Simulation summary

Calculations on Cl solute at the Σ9(114)[1-10] STGB in fcc Cu (A = 1.08 nm² per solute) with DFT (r2SCAN) (remark: this method missed its lab check) yield a segregation energy from a substitutional site in bulk Cu (negative if bound) (most stable site) of -0.56 eV.